* alarsite (AlAsO4): r²SCAN constant-volume temperature coefficient of the bandgap at 300 K -1.14 meV/K, band gap ZPR at fixed lattice parameters -696 meV, phonon-induced band gap shift at 300 K (fixed lattice, including zero-point motion) -908 meV
* beta-NaFeO2-type SnMgN2: r²SCAN temperature coefficient of the band gap at 300 K -0.39 meV/K, zero-point renormalization of the band gap -208 meV, band gap renormalization at 300 K -271 meV, ΔEg (0 K → 300 K) -63 meV, average high-frequency dielectric constant ε∞ 5.50
* monoclinic Al2SrO4: r²SCAN constant-volume temperature coefficient of the bandgap at 300 K -1.17 meV/K, band gap ZPR at fixed lattice parameters -626 meV, phonon-induced band gap shift at 300 K (fixed lattice, including zero-point motion) -839 meV
* trigonal SiC [P3m1]: r²SCAN temperature coefficient of the band gap at 300 K -0.20 meV/K, zero-point renormalization of the band gap -195 meV, band gap renormalization at 300 K -221 meV, ΔEg (0 K → 300 K) -26 meV, average high-frequency dielectric constant ε∞ 6.60 [experimental value: SiC (3C, F-43m): electronic permittivity 6.5]
* cubic IrSbTe [P213]: r²SCAN constant-volume temperature coefficient of the bandgap at 300 K -0.32 meV/K, band gap ZPR at fixed lattice parameters -44 meV, phonon-induced band gap shift at 300 K (fixed lattice, including zero-point motion) -111 meV
* SrAl2S4 [Cccm]: r²SCAN temperature coefficient of the band gap at 300 K -0.66 meV/K, zero-point renormalization of the band gap -206 meV, band gap renormalization at 300 K -330 meV, ΔEg (0 K → 300 K) -124 meV, average high-frequency dielectric constant ε∞ 4.20
* beta-Ge3N4: r²SCAN temperature coefficient of the band gap at 300 K -0.65 meV/K, zero-point renormalization of the band gap -436 meV, band gap renormalization at 300 K -540 meV, ΔEg (0 K → 300 K) -104 meV, average high-frequency dielectric constant ε∞ 4.80
* orthorhombic BeZn3O4 [Pmn21]: r²SCAN temperature coefficient of the band gap at 300 K -0.42 meV/K, zero-point renormalization of the band gap -343 meV, band gap renormalization at 300 K -406 meV, ΔEg (0 K → 300 K) -63 meV, average high-frequency dielectric constant ε∞ 3.80
* tetragonal Zr3HfO8 [I-42m]: r²SCAN temperature coefficient of the band gap at 300 K -0.65 meV/K, zero-point renormalization of the band gap -547 meV, band gap renormalization at 300 K -649 meV, ΔEg (0 K → 300 K) -102 meV, average high-frequency dielectric constant ε∞ 5.00
* tetragonal GaBe2CuSe4 [I-42m]: r²SCAN constant-volume temperature coefficient of the bandgap at 300 K -0.36 meV/K, band gap ZPR at fixed lattice parameters -96 meV, phonon-induced band gap shift at 300 K (fixed lattice, including zero-point motion) -165 meV
* orthorhombic ZrSrO3 [Pnma]: r²SCAN temperature coefficient of the band gap at 300 K -0.52 meV/K, zero-point renormalization of the band gap -551 meV, band gap renormalization at 300 K -635 meV, ΔEg (0 K → 300 K) -84 meV, average high-frequency dielectric constant ε∞ 4.20
* cubic Al3GaSb4 [P-43m]: r²SCAN constant-volume temperature coefficient of the bandgap at 300 K -0.27 meV/K, band gap ZPR at fixed lattice parameters -36 meV, phonon-induced band gap shift at 300 K (fixed lattice, including zero-point motion) -97 meV
* β-SiB3: r²SCAN lattice dilation term of the bandgap temperature coefficient at 300 K 0.05 meV/K, band gap shift due to zero-point lattice expansion 32 meV, ΔEg(300 K) from thermal expansion (incl. zero-point) 39 meV
* double perovskite TaInBa2O6: r²SCAN lattice dilation term of the bandgap temperature coefficient at 300 K -0.09 meV/K, band gap shift due to zero-point lattice expansion -20 meV, ΔEg(300 K) from thermal expansion (incl. zero-point) -38 meV
* dolomite CaMgC2O6 [R-3]: r²SCAN temperature coefficient of the band gap at 300 K -1.30 meV/K, zero-point renormalization of the band gap -1139 meV, band gap renormalization at 300 K -1350 meV, ΔEg (0 K → 300 K) -211 meV, average high-frequency dielectric constant ε∞ 2.70
* β-Y2Si2O7 [C2/m]: r²SCAN constant-volume temperature coefficient of the bandgap at 300 K -0.98 meV/K, band gap ZPR at fixed lattice parameters -637 meV, phonon-induced band gap shift at 300 K (fixed lattice, including zero-point motion) -792 meV
* IrSb2 [P21/c]: r²SCAN temperature coefficient of the band gap at 300 K -0.56 meV/K, zero-point renormalization of the band gap -66 meV, band gap renormalization at 300 K -193 meV, ΔEg (0 K → 300 K) -127 meV, average high-frequency dielectric constant ε∞ 21.10
* monoclinic IrSiS [P21/c]: r²SCAN temperature coefficient of the band gap at 300 K -0.40 meV/K, zero-point renormalization of the band gap -91 meV, band gap renormalization at 300 K -164 meV, ΔEg (0 K → 300 K) -73 meV, average high-frequency dielectric constant ε∞ 13.20
* orthorhombic CdMg2S3 [Fdd2]: r²SCAN temperature coefficient of the band gap at 300 K -0.84 meV/K, zero-point renormalization of the band gap -207 meV, band gap renormalization at 300 K -380 meV, ΔEg (0 K → 300 K) -173 meV, average high-frequency dielectric constant ε∞ 4.20
* Cu2CdSiS4 [Pmn21]: r²SCAN constant-volume temperature coefficient of the bandgap at 300 K -0.22 meV/K, band gap ZPR at fixed lattice parameters -75 meV, phonon-induced band gap shift at 300 K (fixed lattice, including zero-point motion) -113 meV
* Si2ON2 [Cmc21]: r²SCAN lattice dilation term of the bandgap temperature coefficient at 300 K -0.03 meV/K, band gap shift due to zero-point lattice expansion -70 meV, ΔEg(300 K) from thermal expansion (incl. zero-point) -72 meV
* cubic MgSrBaTeO6 [F-43m]: r²SCAN temperature coefficient of the band gap at 300 K -1.03 meV/K, zero-point renormalization of the band gap -541 meV, band gap renormalization at 300 K -716 meV, ΔEg (0 K → 300 K) -175 meV, average high-frequency dielectric constant ε∞ 3.60
* orthorhombic AlZnON [Pmc21]: r²SCAN temperature coefficient of the band gap at 300 K -0.47 meV/K, zero-point renormalization of the band gap -321 meV, band gap renormalization at 300 K -396 meV, ΔEg (0 K → 300 K) -75 meV, average high-frequency dielectric constant ε∞ 4.20
* stannite Cu2HgGeS4 [I-42m]: r²SCAN temperature coefficient of the band gap at 300 K -0.13 meV/K, zero-point renormalization of the band gap -56 meV, band gap renormalization at 300 K -73 meV, ΔEg (0 K → 300 K) -17 meV, average high-frequency dielectric constant ε∞ 10.50
* orthorhombic AlInN2 [Pna21]: r²SCAN lattice dilation term of the bandgap temperature coefficient at 300 K -0.05 meV/K, band gap shift due to zero-point lattice expansion -36 meV, ΔEg(300 K) from thermal expansion (incl. zero-point) -41 meV
* BeP2 [C2/c]: r²SCAN temperature coefficient of the band gap at 300 K -0.24 meV/K, zero-point renormalization of the band gap -90 meV, band gap renormalization at 300 K -127 meV, ΔEg (0 K → 300 K) -37 meV, average high-frequency dielectric constant ε∞ 9.10
* cubic Ga8As7P [F-43m]: r²SCAN constant-volume temperature coefficient of the bandgap at 300 K -0.27 meV/K, band gap ZPR at fixed lattice parameters -38 meV, phonon-induced band gap shift at 300 K (fixed lattice, including zero-point motion) -98 meV
* tetragonal WLi6N4 [P42/nmc]: r²SCAN temperature coefficient of the band gap at 300 K -0.55 meV/K, zero-point renormalization of the band gap -471 meV, band gap renormalization at 300 K -545 meV, ΔEg (0 K → 300 K) -74 meV, average high-frequency dielectric constant ε∞ 4.50
* monoclinic Ga3ScN4 [Cm]: r²SCAN constant-volume temperature coefficient of the bandgap at 300 K -0.44 meV/K, band gap ZPR at fixed lattice parameters -227 meV, phonon-induced band gap shift at 300 K (fixed lattice, including zero-point motion) -308 meV
* CdZn2O3 [Cc]: r²SCAN lattice dilation term of the bandgap temperature coefficient at 300 K -0.06 meV/K, band gap shift due to zero-point lattice expansion -7 meV, ΔEg(300 K) from thermal expansion (incl. zero-point) -22 meV